At the r²SCAN+rVV10 with HSE06 band edges level, hexagonal WSe₂ (0001) covered by cubic Ba₂MgWO₆ (111) shows a VBO (film − the substrate) of -0.199 eV and a CBO (film − the substrate) of 2.67 eV.
At the r²SCAN+rVV10 with HSE06 band edges level, cubic NaF (100) covered by orthorhombic K₂PtS₂ (001) shows a VBO (film − the substrate) of 4.94 eV and a CBO (film − the substrate) of -1.49 eV.
According to r²SCAN+rVV10 with HSE06 band edges, rhombohedral Sb₂Te₃ (0001) covered by trigonal CaMg₂As₂ (0001) has a VBO (film − the substrate) of 0.560 eV and a CBO (film − the substrate) of 2.19 eV.
At the r²SCAN+rVV10 with HSE06 band edges level, cubic GaN (110) covered by monoclinic Ga₂O₃ (100) shows a VBO (film − the substrate) of -1.48 eV and a CBO (film − the substrate) of -0.316 eV. In the lab, the interface of GaN with Ga2O3 shows a valence band offset of 0.9 eV (GaN's edge is the higher, anodic oxidation, P-F plot) and a conduction band offset of 0.3 eV (Ga2O3's edge is the higher, electron-beam evaporated Ga2O3, XPS).
According to r²SCAN+rVV10 with HSE06 band edges, cubic Ge (111) covered by tetragonal KN₃ (100) has a VBO (film − the substrate) of -3.67 eV and a CBO (film − the substrate) of 1.18 eV.
According to r²SCAN+rVV10 with HSE06 band edges, P41212 SiO2(101) on I41/a SrAu2O4(110) has a VBO (film − the substrate) of -1.26 eV and a CBO (film − the substrate) of 3.16 eV.
At the r²SCAN+rVV10 with HSE06 band edges level, I-42d SiO2(110) on P63mc InN(10-10) shows a VBO (film − the substrate) of -3.42 eV and a CBO (film − the substrate) of 3.73 eV.
At the r²SCAN+rVV10 with HSE06 band edges level, tetragonal CuGaSe₂ (110) covered by cubic RbAu (110) shows a VBO (film − the substrate) of 0.434 eV and a CBO (film − the substrate) of -0.749 eV.
According to r²SCAN+rVV10 with HSE06 band edges, tetragonal HfSiO₄ (101) covered by orthorhombic CaBr₂ (100), coincidence cell 2 has a VBO (film − the substrate) of 2.05 eV and a CBO (film − the substrate) of 0.642 eV.
According to r²SCAN+rVV10 with HSE06 band edges, cubic ZnS (100) covered by orthorhombic Sr₃As₄ (110) has a VBO (film − the substrate) of 1.02 eV and a CBO (film − the substrate) of -1.26 eV.
According to r²SCAN+rVV10 with HSE06 band edges, cubic K₂SnCl₆ (111) covered by orthorhombic BaH₂ (001) has a VBO (film − the substrate) of 3.10 eV and a CBO (film − the substrate) of 3.29 eV.
According to r²SCAN+rVV10 with HSE06 band edges, tetragonal CaWO₄ (001) covered by tetragonal SrZnF₄ (001) has a VBO (film − the substrate) of -1.65 eV and a CBO (film − the substrate) of 0.429 eV.